Calculated properties

| Crystal | System | Functional | Remark | Result |
|---|---|---|---|---|
| amorphous HfO2 surface with an OH density of 6.7 nm⁻² | full inhibitor layer of bis(dimethylamino)dimethylsilane (bound by SiMe2(NMe2)2 + H* → SiC4H12N* + C2H7N), 1.7 molecules per nm² in a 1.19 nm² surface cell | r2SCAN+rVV10 | one patch of a glass that a learned potential made; sensitive to the site; the full layer is bonded otherwise than a lone molecule | highest occupied level of the slab (relative to vacuum) -5.40 eV; lowest unoccupied level of the slab (relative to vacuum) -1.07 eV |
| α-cristobalite SiO2(101) with 4.9 single silanols per nm² | etch step (*O)Si(CH3)3 + HF(g) → *OH + SiF(CH3)3(g) (HF breaking the last Si-O back bond), 1.63 nm² cell | r2SCAN+rVV10 | - | highest occupied level of the slab (before the step, relative to vacuum) -7.30 eV; lowest unoccupied level of the slab (before the step, relative to vacuum) -1.37 eV; change in the cell's outward dipole (at the transition state, from the surface before the step) -0.24 e Å |
| β-Si3N4(0001) surface bearing 6.0 NH2 and 6.0 NH per nm², with 1.3 HCl per nm² adsorbed | 1.50 nm² surface cell | r2SCAN+rVV10 | - | highest occupied level of the slab (relative to vacuum) -5.95 eV; lowest unoccupied level of the slab (relative to vacuum) -1.42 eV |
| otherwise hydrogen-covered, 2×1-reconstructed (001) surface of silicon | reaction B(CH3)3(g) → B(CH3)2* + CH3* (dissociative adsorption) at the two atoms of one dimer (bare Si and bare Si), 2.36 nm² supercell | r2SCAN+rVV10 | its k-points omit Γ, so the gap may be too wide | highest occupied level of the slab (before the step, relative to vacuum) -5.15 eV; lowest unoccupied level of the slab (before the step, relative to vacuum) -3.99 eV |
| otherwise bare anatase TiO2(101) slab carrying 3.4 adsorbed HF per nm² | 1.16 nm² surface cell | r2SCAN+rVV10 | a rebuilt layer, which a real surface needn't reach | highest occupied level of the slab (relative to vacuum) -7.84 eV; lowest unoccupied level of the slab (relative to vacuum) -5.11 eV |